tetragonal ZrBaN2 (100) surface (space group P4/nmm), 10.3 Å thick
functional: LDA
E_vac − E_CBM: 1.71 eV

monoclinic Al4Ga3P3Sb4 (space group Cm), neutral gallium monovacancy (V_{Ga}) (next to 4 Sb), relative to the pure elements, supercell of 42 atoms
functional: r2SCAN
remark: doubtful: it includes the strain energy of another functional's geometry
energy of formation: 2.39 eV